hydroxylated monoclinic HfO2(001), with 7.6 bridging OH per nm², surface O atom (bonded to 2 Hf, and to Hf of the adsorbate; 0.6 Å below the adsorbate-free surface's top heavy atom; one of 2 alike) beside the adsorbed product of the step O-H* + Hf(NMe2)4 → O-Hf(NMe2)3* + HNMe2, coverage 0.95 per nm² by r2SCAN on r2SCAN+rVV10 geometries (remark: the product may have lower forms) => O Bader charge (ground state) -1.32 e, net Bader charge of the core-ionized oxygen atom, core-hole charge included -0.80 e, range of initial-state O 1s core-level shifts among like atoms (max − min) 0.29 eV
amorphous indium-zinc oxide (1:3 In:Zn), O atom (bonded to 4 In at 2.12 to 2.63 Å), defect-free, quenched sample 3 by r²SCAN (remark: such values missed their lab check; a learned potential made the glass; the sign means little, as η is near 1) => C_Q(¹⁷O) 3.34 MHz, η (EFG) 0.96
rhodium monosilicide [Pnma], 0.2 at.% excess Si by RPBE + transition-state theory with r2SCAN vibrations (remark: the same calculation in r2SCAN missed its lab check on diffusion in compounds; a lower path may exist) => Ea(Si, ∥ c, 300 °C) for net transport, non-tracer 1.81 eV, lg D of Si parallel to c at 100 °C, mass-transport diffusivity rather than tracer diffusivity, D in cm² s⁻¹ -26.6, lg D of Si parallel to c at 300 °C, mass-transport diffusivity rather than tracer diffusivity, D in cm² s⁻¹ -18.1, lg D of Si parallel to c at 400 °C, mass-transport diffusivity rather than tracer diffusivity, D in cm² s⁻¹ -15.8
nickel monosilicide [Pnma], nitrogen atoms inserted at random interstitial positions, 3.1 per 100 lattice sites by r2SCAN on PBEsol geometries (remark: a cell changed shape, which a film might not allow) => density of states at the Fermi level 0.27 states/(eV atom)
InGaZnO4 in the amorphous state, O atom (of a hydroxyl; neighbours Ga at 1.98 Å (which has 5 O), In at 2.14 Å (6 O); H at 0.988 Å; 0.99 Å from the defect) at interstitial H (charge -1; as a hydroxyl; nearest metals Ga at 2.5 Å, In at 2.6 Å, Zn at 2.8 Å, Zn at 2.9 Å and In at 3.1 Å) by LAK on r2SCAN geometries (remark: such values missed their lab check; a learned potential made the glass; it may ionize in a larger cell; metals trap two of the electrons, and in HSE06 such forms are almost never as stable as charge +1) => C_Q(¹⁷O) 5.97 MHz, η (EFG) 0.80
substitution of NCS⁻ for H2O in aqueous [Ga(H2O)6]³⁺ to form [Ga(NCS)(H2O)5]²⁺, ligand, in any protonation state: thiocyanate by ωB97M-V/SMD//B3LYP-D4 with 12 explicit outer waters (remark: this method missed its lab check; the method's mean absolute error on like measurements is 1.8 log units) => log10 of the complex formation constant at 25 °C -2.9, ΔrG° at 25 °C 16.3 kJ mol⁻¹
a-Al2O3 slab with 7.2 surface OH per nm², reaction BCl3 → BCl2* + Cl*, 1.11 nm² cell by ωB97M-V//r2SCAN+rVV10 (remark: not checked against measurements; one patch of a glass that a learned potential made; other bonds change too; the slab has a lower form) => energy change of reaction from isolated reactants to adsorbed products -1.61 eV
wurtzite aluminium nitride [P6_3mc], P dopant on an Al site, charge -2, P relaxed off the site, no free-carrier scattering, 1e20 defects/cm³, averaged over directions by HSE06 (partly with r2SCAN force constants) + T-matrix and Boltzmann transport (remark: the same calculation in r2SCAN missed its lab check on dopants that give free carriers; the defect's scattering is probably a little low) => phonon heat conductivity at a temperature of 200 K 129 W/m·K, phonon heat conductivity at a temperature of 400 K 81.0 W/m·K, phonon heat conductivity at a temperature of 600 K 62.0 W/m·K